First-principles data

## ordered Nb0.5Ta0.5C [P4/mmm], (110) face, film 9.0 angstroms in thickness
GGA-PBEsol results
WF: 3.55 eV